Within r²SCAN+rVV10, Ga₂AlSb₃ (I-4m2) is found to have a heat of formation of -0.2 eV/atom.